{"compound": "L21 FeGaNi2(111) slab", "system": "Fe termination above Ni", "method": "r²SCAN", "WF [eV]": 3.70}
{"compound": "tetragonal La4Ni3O10(101) slab", "system": "NiO termination above O, NiO, O and La", "method": "r²SCAN", "WF [eV]": 4.30}
{"compound": "Ca4Ga3Zn(100) slab", "space_group": "Pmm2", "system": "Ca2ZnGa termination above Ca2Ga2", "method": "r²SCAN", "WF [eV]": 2.73}
{"compound": "Pt2S4Sr(010) slab", "space_group": "P21/m", "system": "a half layer of PtS2 termination above SrPtS2", "method": "r²SCAN", "WF [eV]": 5.27}
{"compound": "N5TaY4(101) slab", "space_group": "I4", "system": "N termination above Y", "method": "r²SCAN", "WF [eV]": 2.07}
{"compound": "AlSc5(001) slab", "space_group": "Cmmm", "system": "Sc2Al termination above 3 Sc", "method": "r²SCAN", "WF [eV]": 3.13}
{"compound": "Co2In4SnZr4(100) slab", "space_group": "P2/m", "system": "a half layer of Sn termination above In", "method": "r²SCAN", "WF [eV]": 4.59}
{"compound": "GeHfNi(100) slab", "space_group": "Pnma", "system": "Hf termination above Ni", "method": "r²SCAN", "WF [eV]": 3.12}